Computed values

La₂Zr₂O₇ (C2/m, #12) was studied in GGA-PBEsol, where its ε∞ (isotropic average) equals 3.884 and its mean long-wavelength refractive index equals 1.971.

Within GGA-PBEsol, CdThF₆ (Fm3̄m, #225) is found to have an average electron effective mass of 0.76 m₀.

Within r²SCAN, MgGa₄As₄Se (R3m, #160) is found to have a ΔHf of -0.6 eV/atom.

Within HSE, ordered Ba₀.₅Sr₀.₅SO₃ (R3̄, #148) (lattice parameters set to BaSrSe₂O₆ values) is found to have a calculated electronic band gap of 5.7 eV.

Within HSE, RuPt₃Ni₂ (P3m1, #156) is found to have a DOS near EF (about ±0.2 eV) of 0.421 states/eV per atom, a spin polarisation in the vicinity of the Fermi level of -14.20 % and a largest local magnetic moment (spin contribution) of 1.911 μB.

Within r²SCAN+D3(BJ), TiPtS₂Se₂ (P3m1, #156) is found to have an atomic volume of 21 Å^3/atom.

Rb₂AuH₅ (I4mm, #107) (ε_biax = +2.4% in the (001) plane) was studied in HSE, where its lattice strain Δd/d0 of the (001) planes equals -1.927 %.

MgZnCuInS₄ (I4̄, #82) (under +2.25% shear between [001] and [110]) was studied in GGA-PBEsol, where its lowest Γ-point phonon frequency excluding acoustic modes (imaginary reported as negative) equals 82.94 cm-1.